We ran r2SCAN+rVV10 on the band of the bend of NH bonded to two Si (mixed with the antisymmetric Si-N stretch of NH bonded to two Si; the lower in wavenumber of 2 such; one mode per cell) at the reacting site after the step Ru(dmbd)(CO)3 → Ru(dmbd)(CO)2* + CO (dmbd = 2,3-dimethylbutadiene) on β-Si3N4(0001) with 6.0 NH2 and 6.0 NH per nm² (1.5 nm² cell) (remark: not checked against measurements; the product may have lower forms) and found that its infrared intensity per cell for polarization perpendicular to the surface is 13 km/mol. We ran PBEsol on the band of the Sn-H stretch of SnH3 bonded to Si (one mode per cell) at the reacting site after the step SnH4(g) → SnH3* + H* (at two bonded surface atoms (bare Si and bare Si)) on (110)-oriented silicon with hydrogen surface termination outside the reaction site (cell area 1.3 nm²) (remark: not checked against measurements; the product may have lower forms; rough, from few k-points) and found that its absolute IR intensity A per cell (E ∥ surface, both directions summed) is 370 km/mol. When the band of the scissor of BH2 bonded to Si (one mode per cell) at the reacting site after the step BH3(g) → BH2* + H* (at the two atoms of one dimer (bare Si and bare Si)) on clean Si0.5Ge0.5(001)-2×1 (2.5 nm² cell) is calculated with rev-vdW-DF2 (remark: not checked against measurements; the product may have lower forms), the infrared intensity per cell for polarization perpendicular to the surface is 12 km/mol. We ran rev-vdW-DF2 on the band of the Al-O stretch of OH bonded to two Al and Ru (2 modes per cell) at the reacting site after the step Ru(dmbd)(CO)3 → Ru(dmbd)(CO)2* + CO (dmbd = 2,3-dimethylbutadiene) on hydroxylated α-Al2O3(0001), with 15.3 bridging OH per nm² (1.4 nm² cell) (remark: not checked against measurements; the product may have lower forms) and found that its infrared intensity per cell for polarization perpendicular to the surface is 43 km/mol. When the band of the S-H stretch of weakly hydrogen-bonded SH bonded to Ge (mixed with the S-H stretch of SH bonded to Ge; one mode per cell) at the reacting site before the step S-H* + Hf(NMe2)4 → S-Hf(NMe2)3* + HNMe2 on Ge(100)-(2×1) with 0.5 ML SH and 0.5 ML H (one of each on every dimer, SH all on one side of the row) (cell area 1.3 nm²) is calculated with rev-vdW-DF2 (remark: not checked against measurements), the infrared intensity per cell for polarization perpendicular to the surface is 0.3 km/mol. We ran rev-vdW-DF2 on the band of the Si-O stretch of OH bonded to Si (mixed with the bend of OH bonded to Si; motion of the slab's own bonds; the lower in wavenumber of 2 such; one mode per cell) at the reacting site before the step Ga-O-H* + HfCl4 → Ga-O-HfCl3* + HCl (earlier: GaMe3 binds at O-H and loses Me as CH4, then H2O replaces the grafted group's Me with OH, releasing CH4 (twice)) on hydroxylated α-cristobalite SiO2(101) (single silanols, 4.9 OH/nm²) (cell area 1.6 nm²) (remark: not checked against measurements) and found that its infrared intensity per cell for polarization perpendicular to the surface is 6.9 km/mol. When the band of the antisymmetric Si-C stretch of CH3 bonded to Si (mixed with the rock of CH3 bonded to Si; 2 modes per cell) at the reacting site after the step SiMe3(NMe2) → SiMe3* + NMe2* on clean Cu(100) (cell area 1.0 nm²) is calculated with PBEsol (remark: not checked against measurements; the product may have lower forms), the infrared intensity per cell for polarization perpendicular to the surface is 0.0 km/mol. When the band of the antisymmetric In-C stretch of CH3 bonded to In (one mode per cell) at the reacting site after the step O-H* + InMe3 → O-InMe2* + CH4 on hydroxylated monoclinic HfO2(-111), with 2.3 terminal OH and 2.3 bridging OH per nm² (1.3 nm² cell) is calculated with PBEsol (remark: not checked against measurements; another conformer than in r2SCAN+rVV10; noisy force constants; the product may have lower forms), the infrared intensity per cell for polarization perpendicular to the surface is 0.1 km/mol. We ran PBEsol on the band of the C-H stretch of CH3 bonded to N (mixed with the antisymmetric C-H stretch of CH3 bonded to N; the 2nd highest in wavenumber of 3 such; one mode per cell) at the reacting site after the step O-H* + Hf(NMe2)4 → O-Hf(NMe2)3* + HNMe2 on AlN(10-10) slab with a single H adsorbed on every top-layer N and a single OH on every top-layer Al (cell area 0.9 nm²) (remark: not checked against measurements; the product may have lower forms; rough, from few k-points) and found that its absolute IR intensity A per cell (E ∥ surface, both directions summed) is 5.3 km/mol. We ran PBEsol on the band of the bend of OH bonded to Ga and In (mixed with the bend of OH bonded to two Zn; the 4th highest in wavenumber of 4 such; 2 modes per cell) at the reacting site before the step O-SiH2(NEt2)* + H2O → O-SiH2(OH)* + HNEt2 (earlier: SiH2(NEt2)2 binds at O-H and loses NEt2 as HNEt2) on OH-terminated amorphous InGaZnO4 (6.9 OH nm⁻²) (cell area 1.2 nm²) (remark: not checked against measurements; one small patch, and a learned potential made the glass) and found that its infrared intensity per cell for polarization perpendicular to the surface is 9.5 km/mol. We ran PBEsol on the band of the O-H stretch of hydrogen-bonded OH bonded to two Zr (one mode per cell) at the reacting site before the step O-H* + O-HfCl3* → (O)2HfCl2* + HCl (earlier: HfCl4 binds at O-H and loses Cl as HCl) on hydroxylated m-ZrO2(-111) surface at a bridging OH coverage of 4.5 nm⁻² (cell area 1.3 nm²) (remark: not checked against measurements; rough, from few k-points) and found that its absolute IR intensity A per cell (E ∥ surface, both directions summed) is 700 km/mol. When the band of the symmetric C-H stretch of CH3 bonded to N (2 modes per cell) at the reacting site after the step SiMe3(NMe2) → SiMe3* + NMe2* on clean β-Ga2O3(010) surface (cell area 1.4 nm²) is calculated with PBEsol (remark: not checked against measurements; the product may have lower forms; rough, from few k-points), the absolute IR intensity A per cell (E ∥ surface, both directions summed) is 6.0 km/mol.